bare Ru(0001), reaction HfCl4 → HfCl3* + Cl* at a full inhibitor layer of p-toluidine (bound by toluidine → C7H8N* + ½ H2; 1.9 per nm²), less one molecule per cell,, 1.57 nm² cell; r²SCAN+rVV10; Bader net atomic charge of the reacting Hf at the saddle point 2.22 e; Bader net atomic charge of the reacting Cl at the saddle point -0.58 e